H interstitial in amorphous Ga-Zn-O (Ga:Zn = 5:1) by r²SCAN (remark: a learned potential made the glass; the activation energy is too high, to judge by measurements) => spread (σ) between samples of the long-range migration energy barrier from the most stable site, charge +1 0.26 eV